Computed values

* Ir6NbHf2Sc3 in #65: MACE-MPA-0 (machine-learned potential) lowest optical phonon at the zone centre (negative if imaginary) 69.24 cm⁻¹
* alpha-yttrium disilicate, under uniaxial strain of +0.5% in the [001] direction: r2SCAN meta-GGA lowest optical phonon at the zone centre (negative if imaginary) 54.06 cm⁻¹, mean electronic relative permittivity 3.284, long-wavelength refractive index (mean over directions) 1.812 [measured: unstrained Y2Si2O7 (phase not stated): refractive index = 1.738 (at 589 nm, middle principal value)]
* TiPbH4 in #166: vdW-DF-cx lowest optical phonon at the zone centre (negative if imaginary) -380.4 cm⁻¹
* Pb2BaTl2Te4 in #12: PET-OMat-S (machine-learned potential) lowest optical phonon at the zone centre (negative if imaginary) 10.49 cm⁻¹
* ZrNiAuSi2 in I-4m2: DFT (PBEsol) lowest optical phonon at the zone centre (negative if imaginary) 76.11 cm⁻¹
* CuCoAgTi in #47: MACE-MPA-0 (machine-learned potential) (remark: doubtful: it relaxed to a cell whose proportions differ from the given one's by over 8%) lowest optical phonon at the zone centre (negative if imaginary) 72.34 cm⁻¹
* phenanthrene (C14H10), at 4 GPa: rVV10 (remark: doubtful: the cell isn't fully relaxed) lowest optical phonon at the zone centre (negative if imaginary) 50.37 cm⁻¹
* ordered Ca2Sn0.5Si0.5O4 in #65: DFT (PBEsol) lowest optical phonon at the zone centre (negative if imaginary) -146.3 cm⁻¹, mean electronic relative permittivity 3.874, long-wavelength refractive index (mean over directions) 1.968
* Ba2PBr in #166: DFT (PBEsol) lowest optical phonon at the zone centre (negative if imaginary) 66.97 cm⁻¹
* Hg2Zn4S5Se in #156: PET-OMat-S (machine-learned potential) lowest optical phonon at the zone centre (negative if imaginary) 16.94 cm⁻¹
* BaSr2AsPO8 in #160: MACE-MPA-0 (machine-learned potential) lowest optical phonon at the zone centre (negative if imaginary) -106.1 cm⁻¹
* Mg2Hg3Zn2Se7 in R3m: SevenNet-0 (machine-learned potential) lowest optical phonon at the zone centre (negative if imaginary) 13.98 cm⁻¹